α-cristobalite SiO2(101) slab with F coverage 4.9 nm⁻² and 0.6 nm⁻² of additional HF, recoil ejection of H from the surface, hydrogen at the very top of the slab, attached through 1 H–O bond, recoiling perpendicularly outward, 0 K, 1.63 nm² cell by HSE06 on r2SCAN geometries (remark: not checked against measurements) → frozen-geometry removal energy E_rem of neutral H 5.58 eV
aminated monoclinic HfO2(001), with 3.8 bridging NH2 and 3.8 bridging OH per nm², then modified (added HCl: 1.9 per nm²), recoil ejection of Cl from the surface, Cl bonded to 2 Hf atoms of the slab and 0.96 Å lower than the highest atom, initial velocity along the outward normal, 1.06 nm² supercell, T = 0 K by HSE06 on r2SCAN geometries (remark: not checked against measurements) → frozen-geometry removal energy E_rem of neutral Cl 5.39 eV
(100)-oriented aluminum with 0.8 × 10¹⁴ fluorine atoms/cm² added to its bare surface, recoil ejection of F from the surface, outermost F atom with 2 F-Al bonds to the surface, recoil along the outward surface normal, 1.27 nm² cell, 0 K by PBEsol on r2SCAN geometries (remark: the same calculation in r2SCAN missed its lab check on differences between elements' cohesive energies) → frozen-geometry removal energy E_rem of neutral F 5.51 eV
(100)-oriented molybdenum with 10.1 × 10¹⁴ nitrogen atoms/cm² added to its bare surface, recoil ejection of Mo from the surface, outward kick perpendicular to the surface on the Mo atom (9 Mo-Mo plus 4 Mo-N surface bonds, 0.25 Å below the top atom), 0.79 nm² supercell at 0 K by r2SCAN+rVV10 on r2SCAN geometries (remark: the same calculation in r2SCAN missed its lab check on differences between elements' cohesive energies) → frozen-geometry removal energy E_rem of neutral Mo 8.02 eV
H-passivated Si(110) (initially one H per top-layer Si) with HCl added at a coverage of 3.2 nm⁻², recoil ejection of Cl from the surface, chlorine at the very top of the slab, attached through 1 Cl–Si bond, recoiling perpendicularly outward, 0 K, 1.25 nm² cell by HSE06 on r2SCAN geometries (remark: the same calculation in r2SCAN missed its lab check on differences between elements' cohesive energies) → frozen-geometry removal energy E_rem of neutral Cl 4.49 eV